A Cl atom (bonded to Al of the surface; one of 2 alike) of intact adsorbed Si2Cl6 on clean (111) surface of aluminum (at a coverage of 0.91/nm²) was studied in r2SCAN+rVV10 (remark: partly dissociated, with a bond stretched by over 18%; at best metastable, as a reacted form is lower), where its length of the Cl-Al bond to the substrate equals 2.32 angstrom and its vertical position with respect to the top non-H surface atom prior to adsorption equals 2.6 angstrom.